Computed values

Formula; Space group; System; Method; Result
CuLuAs2; P4/nmm; -; r2SCAN meta-GGA; "intraband plasma energy at the r2SCAN level 5.44 eV; r2SCAN resistivity of a square wire of width 8 nm at 300 K 34.2 μΩ-cm; phonon-limited resistivity at 77 K from the Ziman formula (r2SCAN) 4.12 μΩ-cm; Drude momentum relaxation time at T = 300 K calculated with r²SCAN 7.3 fs; relative temperature coefficient of the electron-phonon resistivity, d(ln ρ)/dT, at 300 K 0.351 % per K; maximum-to-minimum directional resistivity ratio from the r²SCAN functional 12.63"
AlNb6C4; Cmcm; -; r2SCAN meta-GGA; "intraband plasma energy at the r2SCAN level 3.00 eV; r2SCAN resistivity of a square wire of width 8 nm at 300 K 63.1 μΩ-cm; phonon-limited resistivity at 77 K from the Ziman formula (r2SCAN) 5.98 μΩ-cm; Drude momentum relaxation time at T = 300 K calculated with r²SCAN 9.7 fs; relative temperature coefficient of the electron-phonon resistivity, d(ln ρ)/dT, at 300 K 0.421 % per K; maximum-to-minimum directional resistivity ratio from the r²SCAN functional 1.47"
InPd2Ca2; C2/c; -; r2SCAN meta-GGA; "intraband plasma energy at the r2SCAN level 2.95 eV; r2SCAN resistivity of a square wire of width 8 nm at 300 K 39.5 μΩ-cm; phonon-limited resistivity at 77 K from the Ziman formula (r2SCAN) 3.85 μΩ-cm; Drude momentum relaxation time at T = 300 K calculated with r²SCAN 28.1 fs; r2SCAN relative temperature coefficient of the electron-phonon resistivity, d(ln ρ)/dT, at 300 K 0.349 % per K; ratio of the largest to the smallest principal resistivity 2.43"
TaW7; P4/mmm; -; the bands' velocities (r²SCAN, with PBEsol's spin-orbit correction); intraband plasma energy at the r2SCAN level 5.82 eV
Zr2HfSi2; P4/mbm; -; the bands' velocities (r²SCAN, with PBEsol's spin-orbit correction); intraband plasma energy at the r2SCAN level 3.31 eV
Y2Ni5Cu5; Pmmm; -; r2SCAN meta-GGA; "intraband plasma energy at the r2SCAN level 3.79 eV; r2SCAN resistivity of a square wire of width 8 nm at 300 K 16.8 μΩ-cm; electron-phonon resistivity at 77 K in the Ziman approximation 2.53 μΩ-cm; Drude momentum relaxation time at T = 300 K calculated with r²SCAN 21.2 fs; r2SCAN relative temperature coefficient of the electron-phonon resistivity, d(ln ρ)/dT, at 300 K 0.363 % per K; maximum-to-minimum directional resistivity ratio from the r²SCAN functional 2.67"
ordered Hf0.8Ti0.2C; R-3m; spin-orbit: if heavy; the bands' velocities (r²SCAN, with PBEsol's spin-orbit correction); intraband plasma energy at the r2SCAN level 3.43 eV
V5Ru2Os; I4/mmm; -; the bands' velocities (r²SCAN, with PBEsol's spin-orbit correction); intraband plasma energy at the r2SCAN level 3.55 eV
NiCaSi2; Cmcm; -; r2SCAN meta-GGA; "intraband plasma energy at the r2SCAN level 5.04 eV; r2SCAN resistivity of a square wire of width 8 nm at 300 K 25.3 μΩ-cm; phonon-limited resistivity at 77 K from the Ziman formula (r2SCAN) 2.51 μΩ-cm; Drude momentum relaxation time at T = 300 K calculated with r²SCAN 10.2 fs; r2SCAN relative temperature coefficient of the electron-phonon resistivity, d(ln ρ)/dT, at 300 K 0.380 % per K; maximum-to-minimum directional resistivity ratio from the r²SCAN functional 2.24"
Sn2CuK; Cmcm; -; r2SCAN meta-GGA; "intraband plasma energy at the r2SCAN level 3.59 eV; r2SCAN resistivity of a square wire of width 8 nm at 300 K 48.6 μΩ-cm; phonon-limited resistivity at 77 K from the Ziman formula (r2SCAN) 7.32 μΩ-cm; Drude momentum relaxation time at T = 300 K calculated with r²SCAN 11.1 fs; r2SCAN relative temperature coefficient of the electron-phonon resistivity, d(ln ρ)/dT, at 300 K 0.343 % per K; maximum-to-minimum directional resistivity ratio from the r²SCAN functional 4.72"
V2TaC; Cmcm; -; r2SCAN meta-GGA; "intraband plasma energy at the r2SCAN level 4.06 eV; r2SCAN resistivity of a square wire of width 8 nm at 300 K 30.9 μΩ-cm; phonon-limited resistivity at 77 K from the Ziman formula (r2SCAN) 1.23 μΩ-cm; Drude relaxation time at 300 K 20.7 fs; r2SCAN relative temperature coefficient of the electron-phonon resistivity, d(ln ρ)/dT, at 300 K 0.427 % per K; maximum-to-minimum directional resistivity ratio from the r²SCAN functional 1.12"
SnPb3Zr5; P63/mcm; -; r2SCAN meta-GGA; "intraband plasma energy at the r2SCAN level 2.87 eV; r2SCAN resistivity of a square wire of width 8 nm at 300 K 40.5 μΩ-cm; phonon-limited resistivity at 77 K from the Ziman formula (r2SCAN) 8.85 μΩ-cm; Drude relaxation time at 300 K 11.94 fs; r2SCAN relative temperature coefficient of the electron-phonon resistivity, d(ln ρ)/dT, at 300 K 0.353 % per K; maximum-to-minimum directional resistivity ratio from the r²SCAN functional 2.45"
ZnAgBa; P-6m2; -; r2SCAN meta-GGA; "intraband plasma energy at the r2SCAN level 4.77 eV; r2SCAN resistivity of a square wire of width 8 nm at 300 K 33.4 μΩ-cm; phonon-limited resistivity at 77 K from the Ziman formula (r2SCAN) 5.32 μΩ-cm; Drude relaxation time at 300 K 8.9 fs; r2SCAN relative temperature coefficient of the electron-phonon resistivity, d(ln ρ)/dT, at 300 K 0.341 % per K; maximum-to-minimum directional resistivity ratio from the r²SCAN functional 1.55"
In3Ti10Sb3; P-62m; -; the bands' velocities (r²SCAN, with PBEsol's spin-orbit correction); intraband plasma energy at the r2SCAN level 1.88 eV
Hf3GeC; Cmcm; -; r2SCAN meta-GGA; "intraband plasma energy at the r2SCAN level 4.10 eV; r2SCAN resistivity of a square wire of width 8 nm at 300 K 24.5 μΩ-cm; phonon-limited resistivity at 77 K from the Ziman formula (r2SCAN) 4.36 μΩ-cm; Drude momentum relaxation time at T = 300 K calculated with r²SCAN 10.3 fs; r2SCAN relative temperature coefficient of the electron-phonon resistivity, d(ln ρ)/dT, at 300 K 0.379 % per K; ratio of the largest to the smallest principal resistivity 2.61"
Hf6N; P-31m; -; r2SCAN meta-GGA; "intraband plasma energy at the r2SCAN level 2.42 eV; r2SCAN resistivity of a square wire of width 8 nm at 300 K 72.9 μΩ-cm; phonon-limited resistivity at 77 K from the Ziman formula (r2SCAN) 15.21 μΩ-cm; Drude momentum relaxation time at T = 300 K calculated with r²SCAN 9.8 fs; r2SCAN relative temperature coefficient of the electron-phonon resistivity, d(ln ρ)/dT, at 300 K 0.357 % per K; ratio of the largest to the smallest principal resistivity 1.87"